- trigonal Hf2NbSe2Te4 (P3m1, trigonal): r2SCAN+D3(BJ) density of electronic states g(E) within roughly 0.4 eV on either side of the Fermi level 0.335 states/eV per atom
- vanadium iridium carbide (V2IrC), (11-20) slab, ≈7-Å-thick layer with the outermost Ir substituted by Ru, indices in the ordered crystal's lattice basis: DFT (PBEsol) vacuum work function 4.07 eV
- CaZnSi (P63/mmc): DFT (PBEsol) density of electronic states g(E) within roughly 0.4 eV on either side of the Fermi level 0.274 states/eV per atom
- monoclinic strontium tungsten oxide (SrWO4) (C2/c, monoclinic), Pb-on-Sr substitution (PbSr), substituted fraction x = 1/4: CAM-B3LYP computed maximum gap around the Fermi energy 8.331 eV, computed occupied-unoccupied gap 8.331 eV
- tetragonal intermetallic Fe6CoPt2Ni (P4mm, tetragonal), (110) surface, 3.8 Å thick film: hybrid DFT (HSE06) vacuum work function 4.62 eV
- Ag2Cr2SiS6 (C2/m), (010) surface, 5.1 Å film: DFT (r2SCAN) (remark: not the ground state) average nearest-neighbor distance 2.335 Å, distance between the top and bottom atomic planes of the slab 3.360 Å, shortest interatomic distance 2.295 Å
- trigonal ordered Cs0.5K0.5ZnAs (P-3m1, trigonal), (11-20) surface, 10.5 Å thick film: HSE12 computed smallest direct gap 1.795 eV
- orthorhombic intermetallic PtBi2 (Pnnm, orthorhombic): DFT (LDA) (remark: doubtful) density of electronic states g(E) within roughly 0.2 eV on either side of the Fermi level 0.392 states/eV per atom
- triclinic ordered Ga0.2Al0.8P0.2As0.8 (P1, triclinic), S-on-As substitution (SAs) (site 4 of 4), substituted fraction x = 1/12: BEEF-vdW computed maximum gap around the Fermi energy 1.466 eV, computed occupied-unoccupied gap 0.000 eV
- delafossite LaCuO2, H-on-O substitution (HO), substituted fraction x = 1/16: DFT (r2SCAN) (remark: doubtful) total magnetic moment per cell 0.361 Bohr magnetons, maximum atom-resolved spin moment 0.011 Bohr magnetons
- orthorhombic scandium indium aluminum nitride (Sc4InAlN6) (Pmm2, orthorhombic), neutral Sc antisite on the Al site (ScAl), 48-atom simulation cell: DFT (r2SCAN) average outward displacement of the defect's nearest neighbors 0.084 Å, maximum change in position of a host atom 0.116 Å
- hexagonal intermetallic La3RhNi2Sn3 (P-62m, hexagonal): SevenNet-0 (machine-learned potential) single-crystal elastic constant C44 35.02 GPa, Poisson's ratio (Hill) 0.368, longitudinal acoustic velocity (polycrystalline average) 3.777 km s⁻¹, speed of sound (shear waves, polycrystal) 1.724 km s⁻¹, ΘD (elastic) 204.7 K
- MgScGa (F-43m): DFT (r2SCAN) average volume per atom 22.3 Å³/atom
- rhombohedral ordered Cd0.75Hg0.25S0.5Se0.5 (R3m, rhombohedral): PET-MAD-S 1.6+D3(BJ) (machine-learned potential) single-crystal elastic constant C44 10.99 GPa, Poisson's ratio (Hill) 0.388, longitudinal acoustic velocity (polycrystalline average) 3.494 km s⁻¹, speed of sound (shear waves, polycrystal) 1.496 km s⁻¹, ΘD (elastic) 168.2 K
- monoclinic titanium vanadium tungsten nitride (TiVW4N6) (Pm, monoclinic), neutral W vacancy (Vac_{W}) (site 2 of 4), 24-atom simulation cell: DFT (r2SCAN) average outward displacement of the defect's nearest neighbors 0.068 Å, maximum change in position of a host atom 0.099 Å
- InSbSnS (R3m): vdW-DF3-opt1 computed occupied-unoccupied gap 0.000 eV